Calculated properties

r2SCAN on HSE06 geometries predicts that Ca on In's site in bixbyite In2O3 [Ia-3] (charge 0, spin 1/2, on the In site with 6 O at a mean 2.18 Å, about C1 symmetry, nucleus: Ca with 6 O at 2.27 to 2.42 Å, part of the defect, 2.42 Å from the atom with the most spin) (remark: a lower, rearranged state exists; the isotropic part lacks core polarization) has an isotropic ⁴³Ca hyperfine coupling a of 2.09 MHz and an axial ⁴³Ca hyperfine coupling b (A∥ = a + 2b) of -0.18 MHz.